HSE06-D3(BJ) on r2SCAN+rVV10 geometries predicts that a 5-layer stack of InSe in AbbA CaaC AbbA CaaC AbbA stacking (sites lettered from the bottom, anions in capitals) (remark: not checked against measurements) has an electrostatic potential jump from the vacuum below to the vacuum above of 0.0 mV and a perpendicular 2D polarization P⊥ (positive from bottom to top) of 0.000 pC/m.